When Nd3As2Se (Immm) is calculated with isotropic Eliashberg theory in r2SCAN, the isotropic Eliashberg T_c (r2SCAN, SOC-corrected where applicable) is 0.0 K.
We ran DFT (r2SCAN) on the (301) surface of Zr4In5 (I4/mmm) and found that its work function φ is 4.21 eV.
We ran DFT (r2SCAN) on the (100) Zr3CdO surface (Pm-3m) and found that its E_surf is 1.45 J m⁻².
We ran r2SCAN, from the optical spectrum on MnFeB2 (P2_1/m) and found that its Drude plasma energy ħω_p is 4.00 eV.